Computed values

With PBE0-D3(BJ)//ωB97X-D3(BJ), we obtain for the product complex of the gas-phase abstraction Ru(EtCp)2 + F → Ru(cyclo[C(CH2CH2)CHCHCHCH])(EtCp) + HF (calculated as a doublet) (remark: not checked against measurements) an enthalpy at 298 K relative to the separated reactants of -173.3 kJ/mol. With r²SCAN-D4//ωB97X-D3(BJ), we obtain for the reactant complex of the gas-phase abstraction Ti(CH3CH(CH3)O)4 + OH → Ti(CH3CH(CH3)O)3(CH3C(CH3)O) + H2O (doublet) (remark: not checked against measurements) an enthalpy at 298 K relative to the separated reactants of -32.5 kJ/mol. Calculations on the product complex of the gas-phase protolysis ScCp2Cl + HI → ScCpClI + CpH (total electron spin 0) with PW6B95-D3(BJ)//ωB97X-D3(BJ) (remark: not checked against measurements) yield an enthalpy at 298 K relative to the separated reactants of -64.3 kJ/mol. With r²SCAN-D4//ωB97X-D3(BJ), we obtain for the reactant complex of the gas-phase abstraction Al(C2H5)3 + H → Al(CH3CH)(C2H5)2 + H2 (doublet) (remark: not checked against measurements) an enthalpy at 298 K relative to the separated reactants of -91.9 kJ/mol.